{"compound": "triclinic As2Ba2MnNNi", "space_group": "P1", "system": "magnetic configuration: parallel", "method": "DFT-r2SCAN", "DOS within ~0.4 eV of EF [states/eV per atom]": 0.293, "DOS spin polarization near EF [%]": 82.27, "maximum site-projected spin moment [μ_B]": 2.749}
{"compound": "monoclinic AgCo8NiPt2", "space_group": "P2/m", "method": "DFT-PBEsol", "DOS within ~0.4 eV of EF [states/eV per atom]": 1.090, "DOS spin polarization near EF [%]": -63.43, "maximum site-projected spin moment [μ_B]": 1.769}
{"compound": "tetragonal Se3Ta4TeTi4", "space_group": "I4mm", "system": "in the Hf4Ta4TeSe3 lattice", "method": "HSEsol", "DOS within ~0.4 eV of EF [states/eV per atom]": 0.515}
{"compound": "monoclinic CSi7Sn4", "space_group": "Pm", "method": "SG4", "DOS within ~0.4 eV of EF [states/eV per atom]": 0.158}
{"compound": "rhombohedral CoIrZr2", "space_group": "R-3m", "method": "DFT-HSE06", "DOS within ~0.4 eV of EF [states/eV per atom]": 0.348, "maximum site-projected spin moment [μ_B]": 1.889}
{"compound": "orthorhombic NbP (niobium phosphide)", "space_group": "Pnma", "method": "rev-vdW-DF2", "DOS within ~0.4 eV of EF [states/eV per atom]": 0.518}
{"compound": "Si2CGe", "space_group": "Cm", "system": "+1.5% biaxial strain in the (001) plane, other dimensions held", "method": "DFT (LDA)", "DOS within ~0.4 eV of EF [states/eV per atom]": 0.097}
{"compound": "monoclinic GaP5", "space_group": "C2/c", "system": "at 6 GPa", "method": "TASK", "DOS within ~0.4 eV of EF [states/eV per atom]": 0.207}
{"compound": "Cr2C", "space_group": "Fddd", "method": "DFT-PBEsol", "DOS within ~0.4 eV of EF [states/eV per atom]": 0.789}
{"compound": "tetragonal Cu2Pt9Ti", "space_group": "P4/mmm", "method": "DFT-r2SCAN", "DOS within ~0.4 eV of EF [states/eV per atom]": 0.846}
{"compound": "Ta4CrFe3", "space_group": "I4/mmm", "system": "I4/mmm order with 50% unlike pairs", "method": "MS1", "DOS within ~0.4 eV of EF [states/eV per atom]": 0.558, "DOS spin polarization near EF [%]": 45.23, "maximum site-projected spin moment [μ_B]": 1.388}
{"compound": "Zr2FeZn3", "space_group": "P63/mmc", "method": "DFT-PBEsol", "DOS within ~0.4 eV of EF [states/eV per atom]": 0.936, "DOS spin polarization near EF [%]": -16.12, "shear modulus (VRH average) [GPa]": 61.60, "Young's modulus E in the Hill approximation [GPa]": 158.8, "elastic constant C11 [GPa]": 187.0, "elastic constant C12 [GPa]": 97.62}
{"compound": "monoclinic CaCo6Hf4Mg3", "space_group": "Pm", "method": "vdW-DF2", "remark": "doubtful: the average over energy may be far from the value at the Fermi level itself, and can even change the other way", "DOS within ~0.4 eV of EF [states/eV per atom]": 0.785}
{"compound": "orthorhombic As2HgSn", "space_group": "Pmn2_1", "method": "DFT-r2SCAN", "remark": "doubtful", "DOS within ~0.4 eV of EF [states/eV per atom]": 0.108}
{"compound": "Ti4ZnRh", "space_group": "P4/nmm", "system": "+1.5% uniaxial strain along [110]", "method": "vdW-DF3-opt2", "DOS within ~0.4 eV of EF [states/eV per atom]": 0.776}
{"compound": "orthorhombic Ag12AuCu", "space_group": "Cmmm", "system": "+1% [100] uniaxial strain", "method": "DFT-r2SCAN", "DOS within ~0.4 eV of EF [states/eV per atom]": 0.252}